Computed values

formula & symmetry & system & method & smallest-magnitude principal value of the ¹³C hyperfine tensor [MHz] & ¹³C hyperfine tensor eigenvalue with the second-largest absolute value [MHz] & largest-magnitude principal value of the ¹³C hyperfine tensor [MHz] & core-polarization correction to the ¹³C Fermi-contact hyperfine coupling [MHz] \\
\hline
C & Fd-3m & Ge on C's site next to Mg on C's site, charge +1, spin 1/2, about Cs symmetry, nucleus: C with 4 C at 1.48 to 1.57 Å, 1.48 Å from the atom with the most spin, mean of 2 alike & HSE06 & -7.63 & -15.2 & -16.4 & -1.07 \\
4H-silicon carbide & P6$_3$mc & defect pair of a phosphorus-on-carbon substitution and a magnesium-on-silicon substitution, 4H polytype, charge +2, spin 3/2, on the quasi-cubic site of C and the quasi-cubic site of Si, about C3v symmetry, nucleus: C with 4 Si at 1.87 to 1.90 Å, 2.85 Å from the atom with the most spin, mean of 6 alike & HSE06 & 1.68 & 1.84 & 8.84 & -2.59 \\